Simulation summary

compound; space group; system; functional; ⟨δ⟩ relative to InSb [mm/s]
orthorhombic HgSb2; Cmcm; 121Sb nuclear gamma resonance (NGR) spectrum; r²SCAN+rVV10; -2.30